Computed values

cubic LiNiZnAl (space group F$\bar{4}$3m) by r2SCAN meta-GGA -> theoretical band gap 0.00 eV
LaOsP (space group P4/nmm) by DFT (PBE) -> density 8.89 g/cm³, energy above competing phases 246 meV/atom, cohesive energy 6.19 eV/atom, states at Fermi level 0.21 per eV per atom
monoclinic Sc$_{5}$SbS$_{5}$Cl$_{8}$ (space group Pm) by r2SCAN+rVV10 -> density 2.49 g/cm³, energy above competing phases 82 meV/atom, cohesive energy 4.67 eV/atom
orthorhombic Rb$_{5}$Au$_{4}$O$_{8}$F (space group Pmmm) by r2SCAN meta-GGA -> density 7.21 g/cm³, energy above competing phases 28 meV/atom, cohesive energy 3.36 eV/atom
hexagonal Re$_{4}$Os$_{3}$B$_{3}$ (space group P6$_{3}$mc) by r2SCAN meta-GGA -> formation energy -0.09 eV per atom
GaSiBr3 (space group P21/m) by r2SCAN+rVV10 -> density 3.71 g/cm³, energy above competing phases 53 meV/atom, cohesive energy 3.13 eV/atom
monoclinic CsLiCd$_{3}$O$_{4}$ (space group C2/m) by r2SCAN meta-GGA -> net magnetic moment 0.00 μB per atom
ScZrCoSi2 (space group C2/m) by r2SCAN meta-GGA -> volume 15.9 Å³ per atom